{"formula": "two-step (AB) thermal ALD of Pt on single-crystal Pt(111), A = Pt(CH3)2(CO)2, B = O3", "case": "doses: 10 Pa for 2 s then 100 Pa for 10 s, with 5 s purges", "xc": "a mean-field microkinetic model on RPBE//rev-vdW-DF2 (worse than guessing on published processes)", "remark": "this model missed its lab check; the model has no sink for the precursor's carbon, so any that stays limits growth; saturation is unsure, as dense layers rebuild the surface; etching; that may be false, as this functional puts deposition too far uphill; etching may be this functional's error", "net number of Pt atoms deposited per unit area per cycle at 400 °C [atoms/nm²]": -6.2e+06}